[rev-vdW-DF2] CH₂CNH* on Rh(111) (remark: this method missed its lab check): adsorption energy ΔE_ads (exothermic negative) = -2.39 eV, ΔE_form with CH₄, NH₃ and H₂ gases as the energy reference = 1.92 eV
[r2SCAN+rVV10] α-cristobalite SiO2(101) with 4.9 Si-H per nm², surface O atom (bonded to 2 Si; 1.5 Å below the surface's top heavy atom; one of 4 alike): oxygen–silicon bond length = 1.62 Å
[r2SCAN-D4//ωB97X-D3(BJ)] gas-phase dissociative ionization e⁻ + Ta(vinyl)Cl4 → TaCl4 + C2H3⁺ + 2 e⁻ (remark: not checked against measurements): thermochemical threshold E_th(0 K) = 11.40 eV
[r2SCAN+rVV10] Na adatom on free-standing single-layer hexagonal BN with a four-atom vacancy (one N plus its three nearest neighbours) and 6 O-substituted rim atoms (remark: this method missed its lab check): binding energy at the global-minimum site with respect to the free atom, positive if bound = 0.88 eV, energy relative to bulk Na at its deepest site = 0.25 eV, most favourable site energy, adatom on the perfect sheet taken as zero = -0.74 eV
[HSE06 on r2SCAN geometries] amorphous InGaZnO_x (In/Ga/Zn molar ratio 3/1/2), O atom (bonded to 2 In and 1 Ga; 3.96 Å from the defect) at an O vacancy holding one H (charge +1; as H on metal; the missing O was bonded to 2 In and 1 Ga; nearest metals Ga at 1.8 Å, In at 2.2 Å, In at 2.4 Å, Ga at 3.4 Å and Zn at 3.5 Å) (remark: such values missed their lab check; a learned potential made the glass; the sign means little, as η is near 1): oxygen-17 quadrupolar coupling C_Q = -5.53 MHz
[r2SCAN with HSE06 band edges] zincblende BP (F4̄3m), As_P: only stable charge state = 0.00 e
[HSE06 on r2SCAN+rVV10 geometries] unsupported (110) thin film of fluorite-structured CeO₂ (Fm-3m) with 8 cation layers, clean surface (remark: this method missed its lab check; the k-mesh can miss a band edge): mean bulk-based ionization potential (IP) of the top and bottom surfaces = 6.12 eV
[HSE06 on r2SCAN+rVV10 geometries] cation-deficient wurtzite AlN with 4.17% of cation sites vacant to compensate Si on 12.5% of cation sites, stress-free, one Al₄₀Si₆N₄₈ SQS, homogeneous ferroelectric reversal along the path through the layered-hexagonal nonpolar reference (remark: not checked against measurements): polarization reversal barrier = 219.6 meV per formula unit